Simulation summary

According to HSE06 at r2SCAN's lattice, the C_i-C_i associate in 4H-silicon carbide (4H, q = +2, Cs symmetry) has a bond length C-C (the shortest at the defect) of 1.280 Å.